Calculated properties

intermetallic Rh$_3$Ir$_3$Pt in R-3; r²SCAN; calculated E$_g$^SOC: 0.00 eV
LiTlVI$_6$ (lithium thallium vanadium iodide) in C2; r2SCAN+U+rVV10; calculated E$_g$^SOC: 0.00 eV
K2Cu2IrO6 in R-3m; r2SCAN+U; calculated E$_g$^SOC: 0.00 eV
Hf$_8$Sb$_2$As in C2/m; r²SCAN; calculated E$_g$^SOC: 0.00 eV
YSbS in P4/nmm; HSE06; calculated E$_g$^SOC: 0.00 eV
Hg3Tl6Se2S in C2/m; r2SCAN+rVV10; calculated E$_g$^SOC: 0.00 eV
LiHg$_2$(NO$_3$)$_2$ in C2/m; r²SCAN; calculated E$_g$^SOC: 0.00 eV
intermetallic NpFe in Fd-3m; r²SCAN; calculated E$_g$^SOC: 0.00 eV
intermetallic SrAgAu$_{10}$ in Pmmm; r²SCAN; calculated E$_g$^SOC: 0.00 eV
BiRhSe (bismuth rhodium selenide) in P2$_1$/c; HSE06; calculated E$_g$^SOC: 0.00 eV
Ti2NiPtAl2 in P-6m2; r²SCAN; calculated E$_g$^SOC: 0.00 eV
intermetallic Ce$_2$Ir$_3$Be in R-3m; r²SCAN; calculated E$_g$^SOC: 0.00 eV
intermetallic Sc$_2$Pd$_3$Pt$_3$ in Pmmm; r²SCAN; calculated E$_g$^SOC: 0.00 eV